First-principles data

crystal, method, remark, result
Fm-3m calcium telluride (100) grown on I41/amd hafnium silicate (110), r2SCAN+rVV10 with HSE06 band edges, -, VBO (CaTe relative to HfSiO4) 4.75 eV; CBO (CaTe relative to HfSiO4) -0.519 eV
Fm-3m potassium hydride (100) grown on P4/nmm bismuth oxyiodide (001), r2SCAN+rVV10 with HSE06 band edges, -, VBO (KH relative to BiOI) 1.90 eV; CBO (KH relative to BiOI) 4.40 eV
Pm-3m cesium lead chloride (100) grown on P4/nmm SmSF (001), r2SCAN+rVV10 with HSE06 band edges, 4f levels left out, VBO (CsPbCl3 relative to SmSF) 0.498 eV; CBO (CsPbCl3 relative to SmSF) 0.0119 eV
I41/amd terbium vanadate (100) grown on P63/mmc molybdenum ditelluride (0001), r2SCAN+rVV10 with HSE06 band edges, 4f levels left out, VBO (TbVO4 relative to MoTe2) -3.34 eV; CBO (TbVO4 relative to MoTe2) -0.0924 eV